DFT results

BaCaZn (C2/m, no. 12) | DFT (r2SCAN) | a 16.56 angstrom | b 4.543 angstrom | cell parameter along the c axis 6.423 angstrom | D_calc 3.457 g/cm^3 | average nearest-neighbor distance 3.037 angstrom | β (conventional cell) 105.1 °
Zr2SnPtSe8 (P3m1, no. 156), arsenic atom occupying a selenium lattice site (AsSe) (site 3 of 8), 1 out of 32 | r²SCAN+D3(BJ) | a 3.777 angstrom | cell parameter along the c axis 23.61 angstrom | mean dopant-site bond length (CN = 3) 2.645 angstrom | atomic volume change ΔΩ/Ω0 -1.188 %